DFT results

| crystal | system | functional | remark | minimum log10 ratio of the uptake rate on Cu(111) to that on SiOCH at 150 °C | minimum log10 ratio of the uptake rate on Cu(111) to that on SiOCH at 250 °C | minimum log10 ratio of the uptake rate on Cu(111) to that on SiOCH at 350 °C | upper bound for the uptake rate on Cu(111) relative to that on SiOCH, as log10, at 150 °C | upper bound for the uptake rate on Cu(111) relative to that on SiOCH, as log10, at 250 °C | upper bound for the uptake rate on Cu(111) relative to that on SiOCH, as log10, at 350 °C |
|---|---|---|---|---|---|---|---|---|---|
| bare Cu(111) versus methylated amorphous SiO2 (a model of SiOCH), with 2.8 Si-CH3 and 1.4 OH per nm² | initial uptake of dicarbonyl(cyclopentadienyl)(ethyl)ruthenium with no inhibitor, precursor pressure of 10 Pa | transition-state theory on optB88-vdW//r²SCAN+rVV10 (no better than guessing on published processes) | r2SCAN+rVV10 missed its lab check on sticking probabilities; first steps on ideal surfaces, not a film's selectivity; one patch of a glass that a learned potential made; the limits are for a further step that takes 1 s or no time; the slab may have a lower form; this approach missed its lab check on selectivity; uptake on Cu(111) may be too low | 3.3 | 1.6 | -0.7 | 8.2 | 5.6 | 4.0 |